formula	case	method	result
bare Cu(111) substrate	ordered monolayer of the sulfonic acid C12H26O3S (R-SO3H → RSO3* + ½ H2, R = dodecyl), 4.55 molecules per nm², 1 per cell	rev-vdW-DF2	number of gauche torsions along the tails, Ng 0 per cell; mean number of adsorbate–substrate bonds 3 per molecule; average adsorbate–substrate bond length d(O–Cu) 2.18 Å
bare m-HfO2(001) surface	ordered monolayer of the phosphonic acid C18H39O3P (R-PO(OH)2 → RPO3H* + H*, R = octadecyl, H* on a surface anion), 3.79 molecules per nm², 1 per cell	rev-vdW-DF2	number of gauche torsions along the tails, Ng 0 per cell; mean number of adsorbate–substrate bonds 3 per molecule; average adsorbate–substrate bond length d(O–Hf) 2.29 Å